Calculated properties

AlFe5Si4 [P4/mmm], (101) facet, 10.8-Å-thick slab | GGA-PBEsol | surface energy 3.19 J m-2
NiCo2TiSi5 [P3m1] | HSE | density of states within about 0.4 eV of the Fermi energy 0.278 states/eV per atom
Hg2CdMgSe4 [P3m1], neutral oxygen interstitial (O_i), 32-site supercell | r²SCAN | displacement d_max of the most displaced host atom 0.823 Å
Bi2CdSr2 [Cmc2_1] | GGA-PBEsol | cell volume per atom 34.2 Å3/atom
Hf2Pd9Sn [P4/mmm], Ta substituting for Hf, 1 in 4 | r2SCAN+SOC | density of states within about 0.4 eV of the Fermi energy 0.288 states/eV per atom
Fe2NbZrAs2 [Pmn2_1] | r²SCAN | theoretical E_g 0.00 eV
CdAuRbS2 [Pcca], (001) facet, 3.5-Å-thick slab | GGA-PBEsol | conduction band minimum below the vacuum level 3.35 eV
NiPdScMg [F-43m], neutral palladium-on-nickel antisite (PdNi), 32-site supercell | GGA-PBEsol | density of states within about 0.4 eV of the Fermi energy 0.606 states/eV per atom